Computed values

gas-phase reaction AlH2(hfac) → Al(hfac) + H2, hfac: hexafluoroacetylacetonate / r2SCAN+rVV10//PBE0-D3(BJ) (remark: not checked against measurements) / reaction enthalpy at 298 K: 148.4 kJ/mol
the gas-phase silylation SiH(CH3)3 + SiH4 → CH3SiH(CH3)SiH3 + CH4 / ωB97M-V//ωB97X-D3(BJ) (remark: not checked against measurements) / reaction enthalpy at 298 K: 8.9 kJ/mol / Gibbs energy of reaction at 100 °C and 1 bar: 3.8 kJ/mol / Gibbs energy of reaction at 200 °C and 1 bar: 2.6 kJ/mol / Gibbs energy of reaction at 300 °C and 1 bar: 1.5 kJ/mol / Gibbs energy of reaction at 400 °C and 1 bar: 0.4 kJ/mol
gas-phase reaction SiH3CH2CHCH2 → CH2CHCH2 + SiH3 / ωB97M-V//PBE0-D3(BJ) / reaction enthalpy at 298 K: 304.7 kJ/mol
gas-phase reaction Al(CH3CH(CH2)CH3)2Br → Al(CH3CH(CH2)CH3)2 + Br / r2SCAN+rVV10//PBE0-D3(BJ) (remark: not checked against measurements) / reaction enthalpy at 298 K: 442.2 kJ/mol
gas-phase reaction CH3C(CH2)NCCH2 → CH3CCH2 + CH2CN / RPBE//PBE0-D3(BJ) (remark: not checked against measurements) / reaction enthalpy at 298 K: 241.5 kJ/mol
gas-phase reaction CH3N(CH3)CH2CHNCH3 → HN(CH3)2 + CH2CHNCH2 / r2SCAN+rVV10//PBE0-D3(BJ) (remark: not checked against measurements) / reaction enthalpy at 298 K: 84.9 kJ/mol
gas-phase reaction cymene → cyclo[C(CH3)CHCHC(CHCH3)CHCH] + CH3, cymene: p-cymene / RPBE//PBE0-D3(BJ) / reaction enthalpy at 298 K: 265.3 kJ/mol
addition MoO2Br2(g) + BH3(g) → MoH(O)(BH2O)Br2(g) / CCSD(T)//ωB97X-D3(BJ) (remark: not checked against measurements) / reaction enthalpy at 298 K: -74.0 kJ/mol
gas-phase reaction Zr(NMe2)3(NEt2) → ZrH(NMe2)3 + EtN=CHMe / PBE0-D3(BJ) (remark: not checked against measurements) / reaction enthalpy at 298 K: 179.2 kJ/mol / reaction entropy at 298 K and 1 bar: 183 J/(mol K)
gas-phase protolysis Rh(cod)Cp + N2H4 → Rh(NH2NH)(cod) + CpH, cod: 1,5-cyclooctadiene / PW6B95-D3(BJ)//ωB97X-D3(BJ) (remark: the same calculation in ωB97M-V missed its lab check on transition metals' reaction enthalpies) / reaction enthalpy at 298 K: 129.6 kJ/mol
gas-phase reaction MoOBr2 → MoBr2 + O / ωB97M-V//PBE0-D3(BJ) (remark: not checked against measurements) / reaction enthalpy at 298 K: 632.2 kJ/mol
protonolysis reaction NbCl5 + (CH3)3CNH2 → Nb((CH3)3CNH)Cl4 + HCl in the gas phase / ωB97M-V//ωB97X-D3(BJ) (remark: this method missed its lab check on transition metals' reaction enthalpies) / reaction enthalpy at 298 K: 3.0 kJ/mol / Gibbs energy of reaction at 100 °C and 1 bar: 9.4 kJ/mol / Gibbs energy of reaction at 200 °C and 1 bar: 11.6 kJ/mol / Gibbs energy of reaction at 300 °C and 1 bar: 13.7 kJ/mol / Gibbs energy of reaction at 400 °C and 1 bar: 15.7 kJ/mol
gas-phase reaction NbF5 + CH3OH → Nb(CH3O)F4 + HF / ωB97M-V//ωB97X-D3(BJ) (remark: this method missed its lab check on transition metals' reaction enthalpies) / reaction enthalpy at 298 K: 3.7 kJ/mol / Gibbs energy of reaction at 100 °C and 1 bar: 5.6 kJ/mol / Gibbs energy of reaction at 200 °C and 1 bar: 6.5 kJ/mol / Gibbs energy of reaction at 300 °C and 1 bar: 7.3 kJ/mol / Gibbs energy of reaction at 400 °C and 1 bar: 8.1 kJ/mol
oxidative addition reaction RhCl(CO)2 + NH3 → RhH(NH2)Cl(CO)2 in the gas phase / PW6B95-D3(BJ)//ωB97X-D3(BJ) (remark: the same calculation in ωB97M-V missed its lab check on transition metals' reaction enthalpies) / reaction enthalpy at 298 K: 39.7 kJ/mol
gas-phase reaction Si(OMe)4 + NH3 → Si(NH2)(OMe)3 + MeOH / ωB97M-V//PBE0-D3(BJ) (remark: not checked against measurements) / reaction enthalpy at 298 K: 49.0 kJ/mol / Gibbs energy of reaction at 298 K and 1 bar: 40 kJ/mol / Gibbs energy of reaction at 500 K and 1 bar: 32 kJ/mol / Gibbs energy of reaction at 700 K and 1 bar: 24 kJ/mol
gas-phase reaction Zn(C2H5)(acac) → Zn(C2H5) + acac, acac: acetylacetonate / r2SCAN-D4//PBE0-D3(BJ) (remark: not checked against measurements) / reaction enthalpy at 298 K: 394.5 kJ/mol
gas-phase reaction Ni(MeCp)2 + NH3 → Ni(MeCp)(NH2) + MeCpH / CCSD(T)//PBE0-D3(BJ) (remark: not checked against measurements; a large T1 diagnostic) / reaction enthalpy at 298 K: 143.2 kJ/mol
gas-phase reaction Al(CH3CH(CH2)CH3)2Cl → AlCl + CH3CH(CH3)CH2CH2CH(CH3)CH3 / optB88-vdW//PBE0-D3(BJ) (remark: not checked against measurements) / reaction enthalpy at 298 K: 82.2 kJ/mol
the gas-phase reaction ZrBr4 + H2O → ZrBr3(OH) + HBr / ωB97M(2)//PBE0-D3(BJ) (remark: not checked against measurements) / reaction enthalpy at 298 K: 15.1 kJ/mol
the gas-phase reaction SbH2(NEtMe) → SbH + HNEtMe / CCSD(T)//PBE0-D3(BJ) (remark: not checked against measurements) / reaction enthalpy at 298 K: 70.5 kJ/mol
gas-phase reaction CH3CHNC(CH3)NC(CH2)CH3 → CH3CHNC(CH3)NH + CH2CCH2 / ωB97M(2)//PBE0-D3(BJ) (remark: not checked against measurements) / reaction enthalpy at 298 K: 141.0 kJ/mol
gas-phase reaction TaEt5 + HF → TaEt4F + C2H6 / r2SCAN-D4//PBE0-D3(BJ) / reaction enthalpy at 298 K: -230.0 kJ/mol
metathesis reaction NbF5 + SiCl4 → NbClF4 + SiCl3F in the gas phase / r2SCAN-D4//ωB97X-D3(BJ) (remark: not checked against measurements) / reaction enthalpy at 298 K: -25.2 kJ/mol
the gas-phase reaction Zr(iPr)Cl3 → ZrHCl3 + propene / PBE0-D3(BJ) (remark: not checked against measurements) / reaction enthalpy at 298 K: 140.2 kJ/mol / reaction entropy at 298 K and 1 bar: 156 J/(mol K)
gas-phase reaction Ta(OEt)5 + H2O → Ta(OH)(OEt)4 + EtOH / PBE0-D3(BJ) (remark: not checked against measurements) / reaction enthalpy at 298 K: 11.5 kJ/mol / reaction entropy at 298 K and 1 bar: 27 J/(mol K)
gas-phase reaction Al(CH3)I2 → AlI + CH3I / CCSD(T)//PBE0-D3(BJ) (remark: not checked against measurements) / reaction enthalpy at 298 K: 257.6 kJ/mol
gas-phase reaction TeH(SiMe3) → Te + SiHMe3 / CCSD(T)//PBE0-D3(BJ) (remark: not checked against measurements; spin-orbit coupling is treated only roughly) / reaction enthalpy at 298 K: 165.9 kJ/mol
gas-phase reaction Ru(EtCp)2 + H2 → Ru(EtCp)H + EtCpH / ωB97M-V//PBE0-D3(BJ) (remark: not checked against measurements) / reaction enthalpy at 298 K: 356.0 kJ/mol / Gibbs energy of reaction at 298 K and 1 bar: 325 kJ/mol / Gibbs energy of reaction at 500 K and 1 bar: 304 kJ/mol / Gibbs energy of reaction at 700 K and 1 bar: 284 kJ/mol
gas-phase reaction MoH2Cp2 + Si(NH2)3 → MoHCp2 + SiH(NH2)3, second reactant: a molecular model of a K centre, which is a threefold Si with an unpaired electron; surface modeled: silicon nitride / ωB97M-V//ωB97X-D3(BJ) (remark: not checked against measurements) / reaction enthalpy at 298 K: -127.4 kJ/mol / Gibbs energy of reaction at 100 °C and 1 bar: -127.8 kJ/mol / Gibbs energy of reaction at 200 °C and 1 bar: -127.8 kJ/mol / Gibbs energy of reaction at 300 °C and 1 bar: -127.7 kJ/mol / Gibbs energy of reaction at 400 °C and 1 bar: -127.7 kJ/mol
gas-phase reaction W(C6H6)2 → W(C6H6) + C6H6 / r2SCAN-D4//PBE0-D3(BJ) (remark: not checked against measurements; a ground state's spin is unsure) / reaction enthalpy at 298 K: 385.3 kJ/mol
gas-phase reaction TeI2 + NH3 → TeI(NH2) + HI / ωB97M(2)//PBE0-D3(BJ) (remark: not checked against measurements) / reaction enthalpy at 298 K: 82.3 kJ/mol
gas-phase reaction ScCl3 + CH3OH → Sc(CH3O)Cl2 + HCl / ωB97M-V//ωB97X-D3(BJ) (remark: this method missed its lab check on transition metals' reaction enthalpies) / reaction enthalpy at 298 K: 9.0 kJ/mol / Gibbs energy of reaction at 100 °C and 1 bar: 6.0 kJ/mol / Gibbs energy of reaction at 200 °C and 1 bar: 5.6 kJ/mol / Gibbs energy of reaction at 300 °C and 1 bar: 5.2 kJ/mol / Gibbs energy of reaction at 400 °C and 1 bar: 4.8 kJ/mol